Computed values

1. cubic Bi₃Ca₄ (space group I4̄3d, no. 220): r²SCAN calculated density 5.82 g/cm3, E_hull (compound itself excluded from the hull) 5 meV/atom, cohesive energy 3.19 eV/atom, electronic density of states at the Fermi level N(EF) 0.73 per eV per atom
2. orthorhombic PtGe: r²SCAN calculated density 13.54 g/cm3, E_hull (compound itself excluded from the hull) -32 meV/atom, cohesive energy 5.25 eV/atom, electronic density of states at the Fermi level N(EF) 0.24 per eV per atom
3. LiMg3Ga3 (space group Cmcm): r²SCAN calculated density 3.58 g/cm3, E_hull (compound itself excluded from the hull) 59 meV/atom, cohesive energy 2.34 eV/atom, electronic density of states at the Fermi level N(EF) 0.32 per eV per atom
4. delafossite AgFeO2 (space group R-3m): r²SCAN+U calculated density 6.51 g/cm3, E_hull (compound itself excluded from the hull) -30 meV/atom; vs measured: density 6.39 g/cm³ (delafossite, single crystal, Berman balance in toluene)